First-principles data

We ran r2SCAN on La2IrSi2 (#12) and found that its reflectivity for light of wavelength 450 nm is 43 %, its reflectivity for light of wavelength 550 nm is 45 %, its reflectivity for light of wavelength 633 nm is 48 % and its reflectivity for light of wavelength 650 nm is 49 %.

We ran r2SCAN on ScHfRu2 (P4/mmm) and found that its closest Hf–Ru contact distance is 2.76 Å and its closest Sc–Ru contact distance is 2.80 Å.

We ran r2SCAN on AgSnNb2S4 (#164) and found that its bulk modulus is 84 GPa.

When YIrIn4Ga (P4/mmm) is calculated with r2SCAN, the small-sphere absorption in water over the 400–700 nm range is 15 μm²/μm³ and the small-sphere absorption in water over the 700–1350 nm range is 5.1 μm²/μm³.